| compound | space group | system | functional | remark | E_surf [J m⁻²] |
|---|---|---|---|---|---|
| calcium magnesium silicide(101) slab | #62 | - | r²SCAN | - | 0.9 |
| KYCd2Te4 | P-3m1 | (11-20) surface | r2SCAN+rVV10 | - | 0.5 |
| fct CoPt(201) slab | - | - | r²SCAN | - | 2.0 |
| BaPbNbVO6(110) slab | #216 | - | r²SCAN | - | 1.2 |
| Mn2GeTe4(001) slab | #62 | - | r²SCAN | perhaps lowered by a distortion | 0.4 |
| Y2Os3In | R-3m | (0001) surface | r²SCAN | - | 1.2 |
| Cu2AsPS2 | P31 | (2-1-11) surface | r²SCAN | may be polar | 0.5 |
| SrLa3Mn4Sn4(101) slab | #6 | - | r²SCAN | - | 0.8 |
| Hf3CN(001) slab | #70 | - | r²SCAN | - | 2.4 |
| V4CAs3(20-23) slab | #194 | - | r²SCAN | - | 1.8 |
| Ag2Be17S18(102) slab | #115 | - | r²SCAN | - | 0.8 |
| Hf2Nb5Tc(011) slab | #25 | - | r²SCAN | - | 2.3 |
| oxygen difluoride(110) slab | #41 | - | r²SCAN | - | 0.0 |
| LaCuO3 | Ibca | (010) surface | r2SCAN+U | - | 1.0 |
| aluminum monophosphide(301) slab | #136 | - | r2SCAN+rVV10 | - | 1.0 |
| Sr7LaPt2(100) slab | #65 | - | r²SCAN | - | 0.3 |